Computed values

| Crystal | Case | Method | Remark | C_Q(⁷¹Ga) [MHz] |
|---|---|---|---|---|
| amorphous InGaZnO4 of low density (5.24 g/cm³) | Ga atom (bonded to 4 O; 3.88 Å from the defect) at an O vacancy (charge 0; the missing O was bonded to 2 Ga and 1 Zn; nearest metals Ga at 1.7 Å, Ga at 1.8 Å, Zn at 1.9 Å, Zn at 2.9 Å and Zn at 3.6 Å) | LAK on r²SCAN geometries | such values missed their lab check; a learned potential made the glass | -7.3 |